First-principles data

Calculations on Co_1 on monolayer WSe$_2$ with r2SCAN+rVV10 yield a d$_{min}$(adatom–Se) at the lowest-energy adsorption site of 2.21 Å, a height h at the preferred adsorption site, above the top atom of the clean surface of 0.97 Å, a Bader charge at the most stable site of 0.34 e and a magnitude of the adatom's Hirshfeld magnetic moment (spin only) at the lowest-energy site of 1.19 μB.